Simulation summary

Calculations on VIr$_{2}$Zn (space group P4/mmm) (+2% equibiaxial strain in (001), other strain components zero) with vdW-DF-C09 yield a computed bandgap of 0.00 eV.

With rMS-RPBEl, we obtain for KCd2InSe2S2 (space group Fmm2) (remark: doubtful: it relaxed to a cell whose proportions differ from the given one's by over 8%) a computed minimum direct band gap of 1.298 eV.